slab model of the orthorhombic Pbcn HfO2 (010) surface (free-standing, 5 cation layers), Miller indices referred to a 4.9 × 5.7 × 5.2 Å cell, clean surface; r2SCAN on r2SCAN+rVV10 geometries (remark: not checked against measurements); surface energy σ (mean of both faces) 1.53 J m-2; energy with respect to the bulk monoclinic (P21/c) phase 580.8 meV per cation; E(parent bulk) − E(monoclinic P21/c bulk) 92.7 meV per cation; magnitude of the vacuum-level step across the film 0.01 eV
free-standing (110) slab of monoclinic (P21/c) ZrO2 with 8 cation layers, 39 Å² surface cell, 2 H2O added to each of the top and bottom faces; LDA on r2SCAN+rVV10 geometries (remark: the same calculation in r2SCAN+rVV10 missed its lab check); surface energy σ (mean of both faces, relative to the crystal and free H2O at 0 K) 0.04 J m-2; energy of adsorption on the initially bare film, per H2O (negative when energetically favoured) -1.838 eV